When an unsupported 5-cation-layer (111) slab cleaved from ferroelectric o-HfO2 (Pca21) (polar axis c, with 4 H2O taken up on each face per 45 Å² cell) is calculated with r2SCAN+rVV10 (remark: not checked against measurements), the mean bond length of OH bound to 2 cations (at the polarization's positive face) is 2.18 Å, the mean Bader charge of OH bound to 2 cations (at the polarization's positive face) is -0.71 e, the mean bond length of OH bound to 3 cations (at the polarization's positive face) is 2.28 Å, the mean Bader charge of OH bound to 3 cations (at the polarization's positive face) is -0.69 e, the mean bond length of H2O bound to 1 cation (at the polarization's positive face) is 2.41 Å and the mean Bader charge of H2O bound to 1 cation (at the polarization's positive face) is -0.01 e.
We ran r2SCAN+rVV10 on a free-standing (111) film of 5 cation layers cut from polar orthorhombic (Pca21) Hf0.5Zr0.5O2 (polar axis c, Hf and Zr in alternate planes, with 1 × (Cl⁻ added on the positive face and H⁺ added on the negative face) per 45 Å² cell) (remark: not checked against measurements) and found that its mean bond length of OH bound to 2 cations (at the polarization's negative face) is 2.20 Å and its mean Bader charge of OH bound to 2 cations (at the polarization's negative face) is -0.71 e.
We ran r2SCAN+rVV10 on an unsupported (010) thin film of β-phase (C2/m) Ga2O3 with a thickness of 10 cation layers (indexed on a 12.2 × 3.0 × 5.8 Å cell, with 3 HCl taken up on each face per 69 Å² cell) (remark: not checked against measurements; sensitive to the arrangement of H) and found that its mean bond length of OH bound to 2 cations (at the face with the higher vacuum level) is 1.92 Å and its mean Bader charge of OH bound to 2 cations (at the face with the higher vacuum level) is -0.62 e.